Computed values

compound, space group, functional, result, lab value
LiBa2OsO6, "Fm-3m, #225", GGA-PBE, volumetric mass density 6.94 g/cm^3; energy relative to competing phases -88 meV per atom; cohesive energy of the solid 5.32 eV atom⁻¹; total DOS at the Fermi energy 0.53 per eV per atom, -
NaAuTe, "P63/mmc, #194", HSEsol, volumetric mass density 7.44 g/cm^3; energy relative to competing phases -11 meV per atom, -
NaFe(CN)3, "R-3m, #166", GGA-PBE, volumetric mass density 2.11 g/cm^3; energy relative to competing phases 167 meV per atom; cohesive energy of the solid 5.68 eV atom⁻¹, NaFe(CN)3 (phase not stated): density 2.22 g/cm³ (theoretical (crystallographic) density)
GdPdPt2, P4/mmm, r²SCAN, volumetric mass density 15.55 g/cm^3; energy relative to competing phases -10 meV per atom; cohesive energy of the solid 5.84 eV atom⁻¹; total DOS at the Fermi energy 0.57 per eV per atom, -